r2SCAN + SOC gives conduction-band electrons in ZnSnTeO6 in P321, no. 150 a maximum power factor divided by relaxation time at 300 K of 2.1 ×10¹⁰ W/(m K² s), a maximum power factor divided by relaxation time at 600 K of 5.8 ×10¹⁰ W/(m K² s) and a maximum power factor divided by relaxation time at 900 K of 11 ×10¹⁰ W/(m K² s).